DFT results

| Crystal | Symmetry | Method | Remark | Result |
|---|---|---|---|---|
| IrCu5 | C2/m | r2SCAN | - | elastic tensor component C11 222 GPa; elastic tensor component C12 177 GPa; elastic tensor component C13 150 GPa; elastic tensor component C22 284 GPa; elastic tensor component C23 118 GPa; elastic tensor component C33 306 GPa |
| ordered SrHf0.25Zr0.75O3 | P-1 | r2SCAN | - | elastic tensor component C11 273 GPa; elastic tensor component C12 114 GPa; elastic tensor component C13 102 GPa; elastic tensor component C22 276 GPa; elastic tensor component C23 90.4 GPa; elastic tensor component C33 292 GPa |
| Na8P8O24·6H2O | P-1 | r2SCAN | - | elastic tensor component C45 -3.3 GPa; elastic tensor component C46 1.6 GPa; elastic tensor component C56 0.3 GPa |
| CaLaS2 | P4/mmm | r2SCAN | - | elastic tensor component C11 128 GPa; elastic tensor component C12 68.9 GPa; elastic tensor component C13 24.3 GPa; elastic tensor component C33 167 GPa; elastic tensor component C44 30.6 GPa; elastic tensor component C66 75.7 GPa |
| Ca8Mg2Pt | C2/m | r2SCAN | - | elastic tensor component C44 9.3 GPa; elastic tensor component C55 11.1 GPa; elastic tensor component C66 13.3 GPa; elastic tensor component C15 -2.8 GPa; elastic tensor component C25 4.9 GPa; elastic tensor component C35 -3.7 GPa |
| Zr2TiSi2 | P4/mbm | r2SCAN | - | elastic tensor component C11 260 GPa; elastic tensor component C12 80.5 GPa; elastic tensor component C13 89.2 GPa; elastic tensor component C33 224 GPa; elastic tensor component C44 127 GPa; elastic tensor component C66 91.4 GPa |
| ScMo2 | Fd-3m | r2SCAN | - | elastic tensor component C11 227 GPa; elastic tensor component C12 138 GPa; elastic tensor component C44 59.9 GPa |
| C6H4CuN5 | P-1 | r2SCAN+rVV10 | - | elastic tensor component C45 -3.3 GPa; elastic tensor component C46 3.4 GPa; elastic tensor component C56 -7.7 GPa |
| Pd3Cu4Au2 | C2/m | r2SCAN | - | elastic tensor component C46 -7.3 GPa |
| C9H7FO2S | P-1 | r2SCAN+rVV10 | - | elastic tensor component C44 7.3 GPa; elastic tensor component C55 8.5 GPa; elastic tensor component C66 8.2 GPa; elastic tensor component C14 -2.0 GPa; elastic tensor component C15 -4.9 GPa; elastic tensor component C16 1.7 GPa |
| C36 NbZn2 | P63/mmc | r2SCAN | - | elastic tensor component C11 282 GPa; elastic tensor component C12 86.7 GPa; elastic tensor component C13 96.0 GPa; elastic tensor component C33 282 GPa; elastic tensor component C44 95.3 GPa |
| Ba2Zn3Al | Cm | r2SCAN | - | elastic tensor component C46 7.2 GPa |
| shandite-type Pd3Pb2Se2 | - | r2SCAN | - | elastic tensor component C11 78.4 GPa; elastic tensor component C12 50.8 GPa; elastic tensor component C13 53.6 GPa; elastic tensor component C33 117 GPa; elastic tensor component C44 25.9 GPa; elastic tensor component C14 -4.5 GPa |
| C6H12O4S | P21 | r2SCAN+rVV10 | - | elastic tensor component C46 -0.6 GPa |
| NdCrS3 | Pnma | r2SCAN | - | elastic tensor component C11 129 GPa; elastic tensor component C12 58.9 GPa; elastic tensor component C13 74.7 GPa; elastic tensor component C22 182 GPa; elastic tensor component C23 51.3 GPa; elastic tensor component C33 173 GPa |
| BiIn2Te4 | P4/nnc | r2SCAN+rVV10 | - | elastic tensor component C11 37.5 GPa; elastic tensor component C12 5.1 GPa; elastic tensor component C13 8.9 GPa; elastic tensor component C33 56.3 GPa; elastic tensor component C44 12.0 GPa; elastic tensor component C66 12.2 GPa |
| Sc3Rh5Si2 | P4/mbm | r2SCAN | - | elastic tensor component C11 267 GPa; elastic tensor component C12 111 GPa; elastic tensor component C13 118 GPa; elastic tensor component C33 307 GPa; elastic tensor component C44 80.8 GPa; elastic tensor component C66 102 GPa |
| WRh4Ir2Pt2 | C2/m | r2SCAN | - | elastic tensor component C46 0.8 GPa |
| Bi5Ru2O12 | C2/m | r2SCAN | - | elastic tensor component C11 197 GPa; elastic tensor component C12 76.3 GPa; elastic tensor component C13 85.6 GPa; elastic tensor component C22 224 GPa; elastic tensor component C23 93.1 GPa; elastic tensor component C33 181 GPa |
| TaVGe4 | C2/m | r2SCAN | - | elastic tensor component C46 -1.9 GPa |
| NaSCN·2H2O | C2/c | r2SCAN+rVV10 | - | elastic tensor component C46 -2.2 GPa |
| PdCuAuZn | F-43m | r2SCAN | elastically unstable | elastic tensor component C11 147 GPa; elastic tensor component C12 165 GPa; elastic tensor component C44 79.7 GPa |
| Mg2Ru2Ge | P4/mbm | r2SCAN | - | elastic tensor component C11 249 GPa; elastic tensor component C12 159 GPa; elastic tensor component C13 58.5 GPa; elastic tensor component C33 151 GPa; elastic tensor component C44 44.7 GPa; elastic tensor component C66 44.8 GPa |
| Ca2AgF6 | P-1 | r2SCAN | - | elastic tensor component C45 5.4 GPa; elastic tensor component C46 -1.6 GPa; elastic tensor component C56 0.4 GPa |
| Sr2ZnSnN | P21/m | r2SCAN+rVV10 | - | elastic tensor component C44 35.6 GPa; elastic tensor component C55 19.9 GPa; elastic tensor component C66 28.4 GPa; elastic tensor component C15 4.1 GPa; elastic tensor component C25 1.4 GPa; elastic tensor component C35 -2.0 GPa |
| Sr2AgGa | Amm2 | r2SCAN | - | elastic tensor component C44 16.3 GPa; elastic tensor component C55 14.7 GPa; elastic tensor component C66 14.0 GPa |
| CaRu4Si2 | Cmmm | r2SCAN | - | elastic tensor component C11 333 GPa; elastic tensor component C12 112 GPa; elastic tensor component C13 99.2 GPa; elastic tensor component C22 294 GPa; elastic tensor component C23 112 GPa; elastic tensor component C33 328 GPa |
| CoIr | C2/m | r2SCAN | - | elastic tensor component C11 432 GPa; elastic tensor component C12 168 GPa; elastic tensor component C13 176 GPa; elastic tensor component C22 487 GPa; elastic tensor component C23 184 GPa; elastic tensor component C33 425 GPa |
| Ba4Bi2O | I4mm | r2SCAN+rVV10 | - | elastic tensor component C11 66.6 GPa; elastic tensor component C12 22.3 GPa; elastic tensor component C13 20.1 GPa; elastic tensor component C33 51.7 GPa; elastic tensor component C44 17.2 GPa; elastic tensor component C66 26.9 GPa |
| Sr4Mg3In | P4/mmm | r2SCAN | - | elastic tensor component C11 32.7 GPa; elastic tensor component C12 17.5 GPa; elastic tensor component C13 18.5 GPa; elastic tensor component C33 31.1 GPa; elastic tensor component C44 24.1 GPa; elastic tensor component C66 21.6 GPa |
| KSmHP3O10 | P-1 | r2SCAN | - | elastic tensor component C45 5.9 GPa; elastic tensor component C46 5.7 GPa; elastic tensor component C56 5.6 GPa |
| ordered Ba1.5Sr0.5Au | C2/m | r2SCAN+rVV10 | - | elastic tensor component C44 5.0 GPa; elastic tensor component C55 6.4 GPa; elastic tensor component C66 7.6 GPa; elastic tensor component C15 2.1 GPa; elastic tensor component C25 1.3 GPa; elastic tensor component C35 2.3 GPa |